Calculations on an Ni atom inserted into amorphous GeSe (q = -1, average of the lowest-energy sites of the cells) with r2SCAN (remark: this method missed its lab check; a learned potential made the glass) yield a shortest interatomic distance from Ni of 2.29 Å.